Calculated properties

Calculations on an O atom (neighbours Ga at 1.84 Å (which has 3 O), In at 2.14 Å (6 O), In at 2.28 Å (6 O); 2.87 Å from the defect) at an O vacancy (charge +1; the missing O was bonded to 2 Ga and 1 Zn; nearest metals Ga at 1.8 Å, Ga at 1.8 Å, Zn at 2.4 Å, Ga at 3.9 Å and In at 3.9 Å) in glassy InGaZnO$_4$ with HSE06 on r²SCAN geometries (remark: not checked against measurements; a learned potential made the glass; this form is never the stable one in HSE06) yield an A$_{iso}$(¹⁷O) of -31.7 MHz, a smallest-magnitude ¹⁷O A-tensor principal component of -16.6 MHz, a principal ¹⁷O HFCC (middle in magnitude) of -17.4 MHz and a principal ¹⁷O hyperfine coupling constant of largest magnitude of -61.1 MHz.